DFT results

With rev-vdW-DF2, we obtain for rhombohedral GeGa2Te4 (R-3m) (-1.5% uniaxial strain along [0001]) a cell length a of 4.106 Å, a lattice constant c of 38.53 Å, a crystal density of 6.398 g cm⁻³, a mean nearest-neighbor separation of 2.819 Å, a minimum first-shell distance around Ga of 2.749 Å and a longest Ga–X distance (X = first-shell neighbor) of 3.055 Å.